DFT results

wurtzite AlN, C_Al, charge 0, spin 1/2, about Cs symmetry, nucleus: Al with 4 N at 1.85 to 1.99 Å, 3.06 Å from the atom with the most spin, mean of 2 alike by HSE06 hybrid DFT (remark: the isotropic part lacks core polarization) → isotropic hyperfine parameter a for ²⁷Al 14.8 MHz, ²⁷Al anisotropic hyperfine constant b (A∥ = a + 2b) 1.42 MHz
alpha-Al₂O₃, Feᵢ, charge -1, spin 1/2, about C1 symmetry, nucleus: Al with 6 O at 1.84 to 1.98 Å and 1 Fe at 2.26 Å, 2.26 Å from the atom with the most spin by DD-PBE0 on HSE06 geometries (remark: this charge is never the stable one; the isotropic part lacks core polarization) → isotropic hyperfine parameter a for ²⁷Al -19.4 MHz, ²⁷Al anisotropic hyperfine constant b (A∥ = a + 2b) 2.01 MHz